{"formula": "La3Ni13B2", "sg": "P6/mmm", "xc": "r2SCAN", "modulus of rigidity (G) [GPa]": 68, "elastic modulus [GPa]": 178}
{"formula": "InGaS2", "sg": "Pmn21", "xc": "r2SCAN", "modulus of rigidity (G) [GPa]": 21, "elastic modulus [GPa]": 50}
{"formula": "Zn24Be3S26", "sg": "Cm", "xc": "r2SCAN", "modulus of rigidity (G) [GPa]": 34, "elastic modulus [GPa]": 88}
{"formula": "AlB2-type manganese diboride", "xc": "r2SCAN+rVV10", "modulus of rigidity (G) [GPa]": 169, "elastic modulus [GPa]": 396}